LaSH(100) slab (space group P4/nmm, #129), film 12.2 angstroms in thickness by r2SCAN+SOC => E_vac − E_CBM 2.88 eV